## bare Ru(0001), ordered monolayer of the thiol C8H18S (R-SH → RS* + ½ H2, R = octyl), 4.54 molecules per nm², 2 per cell
optB88-vdW on rev-vdW-DF2 geometries results
remark: this kind of calculation missed its lab check; such changes were mostly too negative; noisy by about 0.05 eV
change in work function after coating (Δφ): -1.59 eV

## exchange reaction H2O2 + [NbO(OH)4(H2O)]⁻ ⇌ H2O + [NbO(O2)(OH)2(H2O)2]⁻ in aq. solution, ligand, in any protonation state: peroxide
PBE0-D3(BJ)/SMD//B3LYP-D4 with 12 explicit outer waters results
remark: not checked against measurements, and ωB97M-V/SMD's mean absolute error on binding constants is 1.8 log units
log_10 K (25 °C): 7.2

## dissociative attachment of a free electron to RuOI2 (gas phase, products RuOI⁻ and I)
CCSD(T)//ωB97X-D3(BJ) results
remark: not checked against measurements; some of this molecule's thresholds have a large triples correction; a ground state's spin is unsure
0 K thermochemical threshold energy: 0.01 eV

## a-InGaZnO4 (6.9 OH/nm²), N atom (in C6H18N3Ti; bonded to 2 C and Ti; one of 2 alike) of the adsorbed product of the step O-H* + Ti(NMe2)4 → O-Ti(NMe2)3* + HNMe2, adsorbed at an areal density of 0.86/nm²
HSE06 ΔSCF on r2SCAN+rVV10 geometries results
remark: not checked against measurements; one small patch, and a learned potential made the glass; the surface is metastable, as it has a lower form; the product may have lower forms
ΔBE(N 1s) vs. N bonded to 2 C and Ti in Ti(NMe2)4(g): -0.71 eV

## a-SiO2 (4.1 OH/nm²), MoF6 adsorbed on a full inhibitor layer of butylphosphonic acid (bound by BuPO3H2 + OH* → PC4H10O3* + H2O; 3.4 per nm²), surface cell area 1.45 nm²
transition-state theory on HSE06-D3(BJ)//r2SCAN+rVV10 results
remark: not checked against measurements; one patch of a glass that a learned potential made; the slab has a lower form; with estimated vibrations
activation energy of non-dissociative desorption at 400 °C (Arrhenius): 0.44 eV
log10 of the first-order rate constant for molecular desorption in s⁻¹ at 250 °C: 11.9
log10 of the first-order rate constant for molecular desorption in s⁻¹ at 400 °C: 12.9

## the aqueous cleavage of the Ta-O bond of TaO(OH)2-OTaO(OH)2 (a cluster model of Ta2O5) by HF2⁻ with NH4⁺, 3 further explicit waters, etchant at 1 mol/L, its parts already together, a path on which the metal first binds the new group
ωB97M-V/SMD//B3LYP-D4 results
remark: this method missed its lab check; no saddle was found, so a constrained structure stands in for it; in ωB97M-V/SMD it lies below a neighboring minimum, so is no barrier from that side; includes the metal's uptake of water; the metal may hold too few waters; forms with a further bridge, which can be much lower, were left out
ΔG‡ of TS4 (Ta–O bond scission) measured from the separated reactants at 25 °C: -96.7 kJ/mol

## orthorhombic RhSi (rhodium silicide) (Pnma), missing Rh atom (v_Rh)
RPBE + dilute-defect thermodynamics results
remark: the same calculation in r2SCAN missed its lab check on diffusion in compounds
effective defect formation energy E_f,eff from the local Arrhenius slope of concentration at 300 °C, stoichiometric compound: 1.96 eV
effective formation energy at 300 °C with 0.2 at.% excess Rh: 3.46 eV
effective formation energy at 300 °C with 0.2 at.% excess Si: 0.62 eV

## zinc blende Ge0.5Si0.5 (F-43m), interstitial B atom (B_i)
HSE results
remark: the guest may have taken a host atom's site; this charge state isn't settled
shortest B–Si separation, defect charge +1: 2.05 angstrom

## zinc blende ZnS, Cu substitutional on Zn (Cu_Zn), most stable geometry for each charge state
DD-r2SCAN results
remark: not checked against measurements
Ω_rel at q = 0: -2.5 Å^3
minimum dE_f/dε over defect orientations for biaxial tensile strain in the (001) plane, charge state 0: -36 meV/%
max. slope of formation energy vs. (001) biaxial tensile strain across orientational variants of the defect, charge 0: 33 meV/%
rate of change of the formation energy with uniaxial-stress tensile strain along [110], q = 0, lowest value over orientations: -18 meV/%
strain derivative of the defect formation energy for uniaxial stress along [110] (tensile strain positive), charge state 0, maximum over defect orientations: 17 meV/%

## Ge–O scission in Ge(OH)3-OH by HF2⁻(aq), microsolvated by 3 extra waters, 1 mol/L etchant, associative route
ωB97M-V/SMD//B3LYP-D4 results
remark: this method missed its lab check
relative Gibbs energy of the pre-reactive complex (25 °C, separated reactants as zero): 10.2 kJ/mol
activation free energy from the separated reactants to the first transition state (Ge–F bond formation) at 25 °C: 26.3 kJ/mol
free energy of intermediate 1 (adduct) at 25 °C with respect to the separated reactants: 8.4 kJ/mol
Gibbs free energy of TS2 (2 H transfers) relative to the separated reactants at 25 °C: 22.1 kJ/mol
Gibbs free energy of the second intermediate (adduct) relative to the separated reactants at 25 °C: 12.2 kJ/mol
G_rel of the 3rd TS (Ge-O bond-breaking step, T = 25 °C, zero at isolated reactants): 22.9 kJ/mol

## the gas-phase dissociation SeO2(OH) → SeO2 + OH
r2SCAN-D4//ωB97X-D3(BJ) results
remark: not checked against measurements
D_0: 1.21 eV

## Ge–N bond scission by HF(aq) in the Ge(OH)3-NH2 cluster model of an oxidized Ge nitride surface, microsolvated by 3 extra waters, 1 mol/L etchant, associative route
ωB97M-V/SMD//B3LYP-D4 results
remark: this method missed its lab check; a structure keeps a stray imaginary mode
maximum Gibbs energy rise from the reactants or any minimum to a later transition state at 25 °C: 35.6 kJ/mol
log10 of the reaction rate per bond in 1/s from the Eyring equation at 25 °C with 1 M etchant: 6.6

## gas-phase electron-impact dissociative ionization PdS + e⁻ → Pd⁺ + S + 2e⁻
ωB97M-V//ωB97X-D3(BJ) results
remark: not checked against measurements; includes a large, rough spin-orbit shift
0 K thermochemical threshold energy: 10.60 eV

## Zn replacing Al near the interface of an amorphous Al2O3 layer on amorphous InGaZn4O7, 5-coordinated site (all O) in amorphous InGaZn4O7, 0.4 Å away from interface 1
HSE results
remark: one site in one model; this method missed its lab check
isotropic part of the 17O hyperfine tensor at the atom with the largest spin, charge state 0: -51.7 MHz

## LaIrAs (I41md), r2SCAN structure
r2SCAN + Boltzmann transport with a constant relaxation time results
remark: this method missed its lab check on Hall coefficients for a constant mean free path; a component's sign depends on the scattering that is assumed
weak-field ordinary Hall coefficient at 295 K with the magnetic field along the a axis: 2.56 ×10⁻¹⁰ m³/C
initial slope dρ_H/dB of the ordinary Hall resistivity at 295 K for B ∥ c (negative if electron-like): -0.801 ×10⁻¹⁰ m³/C
direction-averaged ordinary low-field Hall coefficient R_H at 295 K (negative for electrons): 1.44 ×10⁻¹⁰ m³/C

## the gas-phase dissociation AlCl2(NiPr2)⁺ → AlCl(NiPr2) + Cl⁺
ωB97M-V//ωB97X-D3(BJ) results
remark: not checked against measurements
ΔE of dissociation at 0 K: 10.37 eV

## gas-phase dissociation AlCl2(NHtBu)⁻ → AlCl(NHtBu) + Cl⁻
ωB97M-V//ωB97X-D3(BJ) results
remark: not checked against measurements
ΔE of dissociation at 0 K: 2.17 eV

## loss of NH2 from Zn(NH2)2 to give Zn(NH2) in the gas phase
CCSD(T)//ωB97X-D3(BJ) results
remark: not checked against measurements
D_0: 3.78 eV

## bond scission of adsorbed BHN(CH3)2 that gives BN(CH3)2* and H* on tungsten (110)
r2SCAN+rVV10//rev-vdW-DF2 results
remark: the same calculation in rev-vdW-DF2 missed its lab check
activation energy from the adsorbed reactant: 0.34 eV

## monoclinic hafnia, interstitial Ru atom (Ru_i), in the lowest-energy configuration along its migration path
GGA-PBEsol results
remark: the supercell may bias an open shell's anisotropy; not checked against measurements
lowest principal elastic dipole moment at charge +1 and E_F = E_v (positive sign: defect expands the lattice): 3.3 eV
intermediate principal value of the elastic dipole tensor (positive = expansive) for charge state +1, Fermi level at the VBM: 9.8 eV
highest principal component of the elastic dipole tensor, P_max (charge state +1, Fermi level at the valence band maximum, positive for expansion of the host): 16.1 eV

## reaction Al(CH3CH(CH2)CH3)Cl* → AlCl* + CH3CH(CH2)CH3* on Al-terminated θ-CuAl2(001)
harmonic transition-state theory on rev-vdW-DF2 results
remark: this method missed its lab check on barriers
log10(k_f/s⁻¹) at 200 °C: 6.3
log10(k_f/s⁻¹) at 300 °C: 7.4
log10(k_f/s⁻¹) at 400 °C: 8.2
log10 of the backward rate constant in site⁻¹ s⁻¹ at 300 °C and unit coverages: 10.1

## rutile TiO2 with 2 Lu for Ti and 1 O vacancy in 12 formula units, lowest arrangement found, stress-free, space group Pm, the ideal rutile cell's axes a ≤ b
r2SCAN+rVV10 results
remark: not checked against measurements; the rutile cell can't hold a distortion that may lower it
cell length a: 4.655 angstrom
length of lattice vector b: 4.655 angstrom
lattice constant c: 3.058 angstrom
V/Z: 33.08 Å^3
greatest deviation of any interaxial angle from 90°: 3.4 deg

## diamond cubic silicon, H–Pd defect pair (H_i–Pd_Si), charge 0, spin 1/2, about C1 symmetry, nucleus: Si with 4 Si at 2.35 to 2.37 Å, 5.89 Å from the atom with the most spin
PBEsol on HSE06 geometries results
net spin within the atom's Voronoi cell: 0.024 electrons

## the gas-phase ligand exchange WCl5 + Si2H6 → WHCl4 + SiH3SiH2Cl
PW6B95-D3(BJ)//ωB97X-D3(BJ) results
remark: not checked against measurements; strong spin-orbit coupling is left out
enthalpy of reaction at 298 K: 3.2 kJ/mol

## polar o-phase ZrO2 (Pca2_1) doped with Sc on 6.25% of cation sites, with 1.56% of the O sites vacant for charge compensation and a further 1.56% vacant uncompensated, σ = 0, single SQS configuration, Zr30Sc2O62
HSE results
remark: not checked against measurements
a-axis lattice parameter: 5.253 angstrom
unit-cell dimension along the b axis: 5.054 angstrom
c: 5.087 angstrom

## CaMgSi2O6 glass, reaction Mg-O + H2O → Mg-OH + H-O of one molecule with one Mg-O bond, at one 2.1 Å bond picked for a low transition state, with the attacked Mg bonded to 4 O, and the leaving O to 1 Si, 1 Mg and 2 Ca at angles of 92°, 97° and 110° to the bond
PBE0-D3(BJ) on r2SCAN+rVV10 geometries results
remark: not checked against measurements; a learned potential made the glass; other bonds change too; the search is unsure in glasses with a metal; includes a lasting rearrangement of the glass
reactant complex energy with respect to the isolated molecule and the empty glass: -0.44 eV

## amorphous mixed oxide of indium, gallium and zinc in the atomic proportions 1:2:1, O atom (bonded to 2 Ga and 1 Zn; 2.61 Å from the defect) at interstitial H (charge +1; as a hydroxyl; nearest metals Zn at 2.4 Å, Zn at 2.5 Å, Zn at 2.7 Å, Ga at 3.1 Å and Ga at 3.1 Å)
HSE06 on r2SCAN geometries results
remark: such values missed their lab check; a learned potential made the glass
¹⁷O quadrupolar coupling constant C_Q: 6.07 MHz

## the reaction cyclo[CH(O)CHCHCHCHCH]* → cyclo[CCHCH(O)CHCHCH]* + H* on Ir(111)
harmonic transition-state theory on rev-vdW-DF2 results
remark: this method missed its lab check on barriers
log10(k_f/s⁻¹) at 200 °C: 4.2
log10(k_f/s⁻¹) at 300 °C: 5.9
log10(k_f/s⁻¹) at 400 °C: 7.0
log10 of the backward rate constant in site⁻¹ s⁻¹ at 300 °C and unit coverages: 9.0

## dissociative electron attachment to gas-phase TaCl4(NSi2H6) forming NSi2H6⁻ and TaCl4
r2SCAN-D4//ωB97X-D3(BJ) results
remark: not checked against measurements
0 K thermochemical threshold energy: 0.92 eV

## wurtzite Al0.67Sc0.33N with Mg on 8.33% of the cation sites and O on 8.33% of the anion sites, stress-free, one quasi-random Al28Sc16Mg4N44O4 cell
HSE results
remark: this method missed its lab check
calculated band gap (counting any defect levels): 4.4 eV

## third intermediate in the aqueous cleavage of the Si-O bond of Si(OH)2-O in the ring Si(OH)2O(SiH2O)4 (a cluster model of SiO2) by water, 3 further explicit waters, in pure water, associative path; at this point: adduct
B3LYP-D4/C-PCM results
Si–O(leaving group) distance: 1.980 angstrom

## isolated neutral Co–Cu atom pair, lowest-lying state found, classical elastic scattering, repulsive part of the interaction, Co initially at rest, vs. Cu lab kinetic energy
scalar-relativistic r2SCAN results
remark: not checked against measurements
stopping cross section due to elastic nuclear collisions at 208 eV: 342 eV Å²
stopping cross section due to elastic nuclear collisions at 623 eV: 639 eV Å²
stopping cross section due to elastic nuclear collisions at 2078 eV: 1120 eV Å²
stopping cross section due to elastic nuclear collisions at 6235 eV: 1780 eV Å²